DFT results

| formula | symmetry | functional | energy separation between the two highest valence bands [eV] |
|---|---|---|---|
| α-LiFeO2-type lithium indate | - | DFT-r2SCAN | 0.00 |
| O$_{11}$SrTa$_{4}$ | P6$_{3}$22 | DFT-r2SCAN | 0.00 |